DFT results

K<sub>3</sub>NaBa<sub>2</sub>Sn<sub>2</sub>O<sub>8</sub> [#1] by MACE-MPA-0 (machine-learned potential) -> volume 17.9 Å³/atom
wolframite-type MnMoO4 [P2/c], W substituting for Mo, 1 in 4 by PBEsol+U -> net spin moment of the cell 0.000 μB, largest spin moment on one atom 4.398 μB
TaWMo<sub>2</sub>P<sub>4</sub> [#8], Va<sub>P</sub><sup>0</sup> (next to 3 Mo, 1 Ta and 2 W), supercell size: 24 atoms by DFT (PBE) -> mean outward shift of the defect site's first shell of neighbours 0.017 Å, largest shift of a host atom 0.070 Å
In<sub>4</sub>AsN<sub>3</sub> [#215], Va<sub>In</sub><sup>0</sup>, 32 atoms per supercell, pure elements as reference by DFT (PBEsol) -> formation energy 1.54 eV
W<sub>2</sub>Mo<sub>2</sub>Se<sub>3</sub>Te<sub>5</sub> [#156] by rev-vdW-DF2 -> lattice constant a 3.444 Å, lattice constant c 27.42 Å
(10-10)-oriented ScNbInC surface [#186], film thickness 8.4 Å by DFT (PBE) -> mean distance to the nearest neighbour 2.389 Å, distance between the film's outermost nuclei 7.691 Å, shortest distance between two atoms 2.085 Å
scheelite HfGeO<sub>4</sub>, Sb<sub>Ge</sub>, substituted fraction x = 1/4 by r2SCAN meta-GGA (remark: doubtful: it includes the strain energy of another functional's geometry) -> substitution energy 2.96 eV
α-SnO by r²SCAN+D3(BJ) -> density of states within about 0.4 eV of the Fermi level 0.030 states/eV per atom
HfSnSe<sub>4</sub> [#12], two-dimensional structure, 2-layer slab by DFT-LDA -> electron affinity 5.49 eV
InAlB<sub>2</sub>P<sub>4</sub> [#160], Va<sub>Al</sub><sup>0</sup>, supercell size: 32 atoms by r2SCAN meta-GGA -> density of states within about 0.4 eV of the Fermi level 0.202 states/eV per atom
Ag2Cd [Immm], (001) surface, 4.5 Å film by optB88-vdW (remark: doubtful: it includes the strain energy of another functional's geometry) -> surface energy 1.04 J/m2
(010)-oriented TaNbAsP surface [#44], film thickness 5.1 Å by DFT (PBEsol) -> density of states within about 0.2 eV of the Fermi level 1.057 states/eV per atom
(11-20)-oriented MgGeN<sub>2</sub> surface [#160], film thickness 4.8 Å by DFT (PBEsol) -> electron affinity 4.45 eV
AlN, N<sub>i</sub><sup>0</sup>, N-rich limit, 36-atom supercell by DFT (PBEsol) (remark: doubtful: it includes the strain energy of another functional's geometry) -> formation energy 4.46 eV
In<sub>2</sub>AlGaN<sub>4</sub> [#6] by DFT-LDA -> volume 12.7 Å³/atom
Zn<sub>3</sub>P<sub>2</sub>S<sub>8</sub> [#118], Ga<sub>Zn</sub> (site 2 of 2), substituted fraction x = 1/6 by DFT (PBEsol) -> lattice constant a 7.854 Å, lattice constant c 8.980 Å, mean distance from the doped site to its 4 nearest neighbours 2.464 Å, change in volume per atom 2.558 %
InBP<sub>2</sub> [#160], Al<sub>In</sub>, substituted fraction x = 1/7 by PET-OMat-S (machine-learned potential) -> substitution energy -1.45 eV
Li<sub>4</sub>Ag<sub>8</sub>Zn<sub>3</sub>Ga [#221] by DFT (PBE) (remark: doubtful: it includes the strain energy of another functional's geometry) -> formation energy -0.19 eV/atom
ZrTiSeS<sub>5</sub> [#6], two-dimensional structure, 1-layer-thick film by r2SCAN meta-GGA (remark: doubtful) -> ionization potential 6.00 eV
rhombohedral Al<sub>4</sub>C<sub>3</sub>, Si<sub>Al</sub> (site 1 of 2), substituted fraction x = 1/16 by HSE06 hybrid DFT -> computed widest gap near the Fermi level 2.136 eV, computed gap between filled and empty levels 0.000 eV [expt.: undoped Al4C3 (R-3m): band gap 3.0 eV (approximate value)]
Ta5Ge3 [I4/mcm] by r2SCAN meta-GGA -> lattice constant a 6.630 Å, lattice constant c 12.03 Å [expt.: a = 6.599, c = 12.01 Å (α)]
FeMn [#123] by DFT (PBEsol) (remark: doubtful) -> density of states within about 0.2 eV of the Fermi level 1.482 states/eV per atom, mean Fermi velocity 3.241 10⁵ m/s
Y2Se3 [R-3m], sheet, 1 layer by PBE+D3(BJ) -> mean distance to the nearest neighbour 2.792 Å, height between the outermost atoms 6.479 Å, lattice constant a 4.094 Å
Ti6AlInN2 [P4/mmm] by optB88-vdW (remark: doubtful: it includes the strain energy of another functional's geometry) -> energy of mixing from Ti3AlN and Ti3InN in the Pm-3m structure -0.048 meV/atom
LuNi2Ge2 [I4/mmm], (100) surface, 8.1 Å film by AM05 (remark: doubtful: it includes the strain energy of another functional's geometry) -> surface energy 1.65 J/m2
InGa3Se3S [P3m1], Cd substituting for In, 1 in 4 by PBE+D3 (remark: doubtful: it includes the strain energy of another functional's geometry) -> substitution energy 0.81 eV
SnSi<sub>4</sub>C<sub>5</sub> [#160] by DFT (PBEsol) -> formation energy 0.04 eV/atom
Mg<sub>2</sub>CdO<sub>3</sub> [#139] by DFT (PBEsol) -> volume 10.8 Å³/atom
Mn<sub>2</sub>HfTiO<sub>6</sub> [#146], Bi<sub>Hf</sub>, substituted fraction x = 1/4 by DFT (PBEsol) -> net spin moment of the cell 1 μB, largest spin moment on one atom 4.471 μB
Cd<sub>3</sub>Se<sub>2</sub>Te [#186], Sb<sub>Cd</sub> (next to 4 Se), substituted fraction x = 1/18 by RPBE (remark: doubtful: the moment doesn't fit the electron count, so bands are partly filled on this k-mesh) -> net spin moment of the cell 0.777 μB, largest spin moment on one atom 0.416 μB
MoSn<sub>3</sub>O<sub>8</sub> [#65] by SevenNet-l3i5 (machine-learned potential) -> bulk modulus 192 GPa
(001)-oriented CuSe<sub>2</sub> surface [#205], film thickness 6.0 Å by DFT-LDA -> surface energy 0.37 J/m2